First-principles data

At the r2SCAN+rVV10 level, tetragonal CuInSe2(101) covered by tetragonal Sr4P2O(110) shows a work of separation per unit area of 1.04 J m-2, a shortest interfacial contact distance of 2.49 Å and an interface dipole (ID) of -3.01 eV.
According to r2SCAN+rVV10, F-43m InSb(110) on P4/nmm LaCuOS(102) has a work of separation per unit area of 0.398 J m-2, a shortest interfacial contact distance of 2.62 Å and an interface dipole (ID) of 0.207 eV.
According to r2SCAN+rVV10, delafossite CuCrO2(1-102) covered by fcc Pt(100) (remark: this method failed a lab check: work of separation) has a work of separation per unit area of 2.01 J m-2.
According to r2SCAN+rVV10, P63/mmc Mg(10-11) on P63/mmc SrAgP(10-10) (remark: this method failed a lab check: work of separation) has a work of separation per unit area of 1.05 J m-2.